Simulation summary

## gamma-InSe (space group R3m), under +3% shear between [1-100] and [0001]
HSE06+D3 results
mean distance to the nearest neighbour: 2.638 Å
shortest distance from In to its first shell of neighbours: 2.637 Å
longest distance from In to its first shell of neighbours: 2.788 Å

## In3Sc2YS6 (space group C2/m), in the YSc2In3Se6 lattice
r2SCAN meta-GGA results
mean distance to the nearest neighbour: 2.828 Å
mean distance from the S site to its 6 nearest neighbours: 3.025 Å